Simulation summary

Formula, Space group, System, Theory, Remark, Surface energy [J/m2]
Hf2InN, R3m, "(11-20) surface, 9.6 Å film", r2SCAN+SOC, doubtful: it includes the strain energy of another functional's geometry, 1.81
cubic PtPdCu2 (110) surface, Fm-3m, 4.2 Å film, r2SCAN+SOC, -, 1.70
tetragonal LaYInGa (110) surface, P4mm, 7.8 Å film, r2SCAN, -, 0.96
monoclinic Bi3AsS3 (010) surface, P21/m, 10.3 Å film, LDA, doubtful: it includes the strain energy of another functional's geometry, 0.58
tetragonal Ag2Cu7 (101) surface, I4/mmm, 10.9 Å film, MACE-MPA-0 (machine-learned potential), -, 1.22
Rh3Zn2Sb, P-3m1, "(11-20) surface, 4.3 Å film", PBEsol, -, 1.52
La2Sc2Sb2P, I4/mmm, "(100) surface, 7.2 Å film", PET-OMat-S (machine-learned potential), -, 0.69
orthorhombic PtSnSe (100) surface, Pca21, 6.3 Å film, optB88-vdW, doubtful: it includes the strain energy of another functional's geometry, 1.05
rhombohedral ordered Mg0.25Hg0.5Zn0.25S (11-20) surface, R3m, 10.1 Å film, HSE06, -, 0.32
monoclinic LaYS3 (110) surface, P21/m, 10.6 Å film, HISS, doubtful: it includes the strain energy of another functional's geometry, 0.77
PtPd6Ag2, C2/m, "(100) surface, 8.3 Å film", PET-MAD-S 1.6 (machine-learned potential), -, 1.58
orthorhombic Y2Au (001) surface, Pnma, 13.3 Å film, LDA, doubtful: it includes the strain energy of another functional's geometry, 1.47
orthorhombic Co2Pt2Cu (110) surface, Imm2, 6.4 Å film, SOGGA, doubtful: it includes the strain energy of another functional's geometry, 2.07
Ag4Cu, C2/c, "(001) surface, 6.9 Å film", LDA, doubtful: it includes the strain energy of another functional's geometry, 1.39
monoclinic La8Al2Ge (001) surface, C2/m, 13.4 Å film, r2SCAN+SOC, doubtful: it includes the strain energy of another functional's geometry, 0.86
orthorhombic BaZnO2 (010) surface, Pna21, 3.7 Å film, r2SCAN, -, 0.51
Ba6Sr2Pd, Fm-3m, "(111) surface, 21.6 Å film", HISS, doubtful: it includes the strain energy of another functional's geometry, 0.27
monoclinic Pb3CdSSe3 (010) surface, Cm, 6.3 Å film, SevenNet-0 (machine-learned potential), -, 0.34
rhombohedral Co2AgCu (11-20) surface, R3m, 7.8 Å film, HSE12s, doubtful: it includes the strain energy of another functional's geometry, 0.74
orthorhombic MoCo2 (001) surface, Cmcm, 4.1 Å film, r2SCAN, doubtful: it includes the strain energy of another functional's geometry, 2.44
orthorhombic W3Mo2Ni (010) surface, Amm2, 9.7 Å film, HSE06, doubtful: it includes the strain energy of another functional's geometry, 3.41
rhombohedral BeHgS2 (11-20) surface, R3m, 9.3 Å film, MS-PBEl, doubtful: it includes the strain energy of another functional's geometry, -0.04
hexagonal HfPdAs (10-10) surface, P-62m, 17.2 Å film, rev-vdW-DF2, doubtful: it includes the strain energy of another functional's geometry, 1.72
CdAlAsSe, R3m, "(11-20) surface, 6.2 Å film", PET-OMAD-S (machine-learned potential), -, 0.55